First-principles data

DD-RSH-CAM run on ScAl7N8 (Cm), interstitial Ta, an ordered alloy (remark: a lower state may be missing; this method missed its lab check on levels) finished: zero phonon line (hole capture at charge +2) = 3.32 eV, relaxation energy (hole capture at charge +2) = 0.73 eV, mean phonon energy (hole capture at charge +2) = 80 meV, lower bound on the Huang Rhys factor (hole capture at charge +2) = 9.2, classical barrier to nonradiative capture (hole capture at charge +2) = 2.29 eV, emission peak if radiative (hole capture at charge +2) = 2.59 eV
r²SCAN with HSE06 band edges run on zinc-blende GaAs (F-43m), interstitial Ta (remark: a lower state may be missing) finished: zero phonon line (hole capture at charge +1) = 0.82 eV, relaxation energy (hole capture at charge +1) = 0.22 eV, mean phonon energy (hole capture at charge +1) = 22 meV, lower bound on the Huang Rhys factor (hole capture at charge +1) = 10.0, classical barrier to nonradiative capture (hole capture at charge +1) = 0.40 eV, emission width at 300 K (hole capture at charge +1) = 0.26 eV
DD-RSH-CAM run on cubic BP, point defect Cr_B (remark: this method missed its lab check on levels) finished: zero phonon line (electron capture at charge +1) = 1.26 eV
r²SCAN with HSE06 band edges run on cubic AlAs, point defect Cr_Al (remark: this method missed its lab check on levels) finished: zero phonon line (hole capture at charge -1) = 1.32 eV, relaxation energy (hole capture at charge -1) = 0.16 eV, mean phonon energy (hole capture at charge -1) = 34 meV, lower bound on the Huang Rhys factor (hole capture at charge -1) = 4.8, classical barrier to nonradiative capture (hole capture at charge -1) = 2.02 eV, emission width at 300 K (hole capture at charge -1) = 0.23 eV
HSE06 hybrid DFT run on In3AlAs4 (P-43m, no. 215), point defect Ta_i, chemically ordered alloy (remark: a lower state may be missing; a charge may not be stable; this method missed its lab check on levels) finished: zero phonon line (hole capture at charge +2) = 0.66 eV, relaxation energy (hole capture at charge +2) = 0.38 eV, mean phonon energy (hole capture at charge +2) = 17 meV, lower bound on the Huang Rhys factor (hole capture at charge +2) = 22.0, classical barrier to nonradiative capture (hole capture at charge +2) = 0.05 eV
r²SCAN with HSE06 band edges run on Pb2ZrTiO6 (R3m, no. 160), point defect Sn_Pb, lattice site of multiplicity 3 and Wyckoff letter a, bonded to 9 O, bond lengths averaging 2.77 Å finished: zero phonon line (electron capture at charge +2) = 2.18 eV, relaxation energy (electron capture at charge +2) = 1.45 eV, mean phonon energy (electron capture at charge +2) = 44 meV, lower bound on the Huang Rhys factor (electron capture at charge +2) = 32.8, classical barrier to nonradiative capture (electron capture at charge +2) = 0.09 eV, emission width at 300 K (electron capture at charge +2) = 0.72 eV
r²SCAN with HSE06 band edges run on rutile SnO2 (P42/mnm), Se on O's site finished: zero phonon line (hole capture at charge 0) = 1.50 eV, relaxation energy (hole capture at charge 0) = 0.64 eV, mean phonon energy (hole capture at charge 0) = 48 meV, lower bound on the Huang Rhys factor (hole capture at charge 0) = 13.2, classical barrier to nonradiative capture (hole capture at charge 0) = 0.30 eV, emission width at 300 K (hole capture at charge 0) = 0.48 eV
DD-RSH-CAM run on 2H-MoSe2, point defect Ge_Mo finished: zero phonon line (hole capture at charge -2) = 0.95 eV, relaxation energy (hole capture at charge -2) = 0.06 eV, emission peak if radiative (hole capture at charge -2) = 0.89 eV, emission width at 300 K (hole capture at charge -2) = 0.13 eV